DFT results

| crystal | space group | system | functional | remark | result | observed |
|---|---|---|---|---|---|---|
| Ga5AlN4As2 | Cm | neutral As vacancy (next to 2 Al and 2 Ga), 36-atom cell | optB88-vdW | doubtful | net spin magnetisation per cell 0.255 μ_B; maximum spin magnetic moment on a single atom 0.036 μ_B | - |
| trigonal As₂BaLaPd₂ | P3̄m1 | neutral antisite palladium on the arsenic sublattice, 24-atom cell, μ_i = μ_i(pure element) | PET-OMAD-S (machine-learned potential) | - | defect formation energy 1.7 eV | - |
| tetragonal ordered CdS₀.₈Te₀.₂ | I4̄m2 | - | r2SCAN meta-GGA | - | calculated E_g 0.9 eV | CdS0.8Te0.2 (alloy, wurtzite, P63mc): optical gap 2.0 eV (film, direct allowed transition, optical transmission) |
| 2H-WS2 | P63/mmc | Au substituting for W, 1 in 8 | SCAN | - | maximum spin magnetic moment on a single atom 0.512 μ_B | - |
| tetragonal Ir₈V | I4/mmm | (110)-oriented surface, 11.4 Å slab | HSE06 hybrid DFT | - | electronic DOS in a window of about ±0.2 eV centered on the Fermi energy 0.835 states/eV per atom | - |
| KHO | P21/c | (010) surface, 7.9 Å film | DFT (PBEsol) | - | specific surface energy 0.4 J/m² | - |
| orthorhombic Hf₄Sb₂VZr₂ | Amm2 | - | DFT-LDA | - | electronic DOS in a window of about ±0.4 eV centered on the Fermi energy 0.813 states/eV per atom | - |
| monoclinic Ba₂Bi₂Ge | C2/m | (010)-oriented surface, 4.6 Å slab | DFT (PBEsol) | - | calculated E_g 0.0 eV | - |
| Sc3Ru2Al | P4/mmm | - | PBEsol+DMFT | - | maximum long-time d-shell magnetic moment in the paramagnetic phase 0.047 μ_B; maximum equal-time d-shell moment 1.439 μ_B; quasiparticle mass enhancement 1.050 | - |
| monoclinic In₃La₂Te₆Y | C2/m | (010)-oriented surface, 6.7 Å slab | DFT-LDA | - | valence band maximum below the vacuum level 3.9 eV | - |
| hexagonal cesium tetrafluoroaluminate | P6̄2m | mercury incorporated on the aluminum sublattice, substituted fraction x = 1/6 | HSE06 hybrid DFT | - | calculated maximum bandgap in the neighbourhood of the Fermi energy 4.811 eV; calculated energy gap between occupied and unoccupied states 1.978 eV; net spin magnetisation per cell 1 μ_B; maximum spin magnetic moment on a single atom 0.351 μ_B | - |
| Ru2Co3 | - | (001) film, about 13 Å thick ({110} on the underlying cubic axes) | r2SCAN meta-GGA | - | calculated E_g 0.0 eV | - |
| tetragonal CuPt₂W | P4/mmm | - | r2SCAN meta-GGA | - | volume 14 Å³ per atom | - |
| trigonal AlC₃Ta₂Zr₂ | P3m1 | boron incorporated on the carbon sublattice (site 4 of 6), substituted fraction x = 1/24 | r2SCAN meta-GGA | - | ΔE_sub 0.7 eV | - |
| Ga8Te3Se5 | Pm | neutral Cu interstitial, 32-atom cell, from the pure elements | DFT-LDA | doubtful: it includes the strain energy of another functional's geometry | defect formation energy 1.4 eV | - |
| monoclinic AgF₈La₂ | C2/m | (010)-oriented surface, 5.6 Å slab | r2SCAN+SOC | doubtful: it includes the strain energy of another functional's geometry | specific surface energy 0.5 J/m² | - |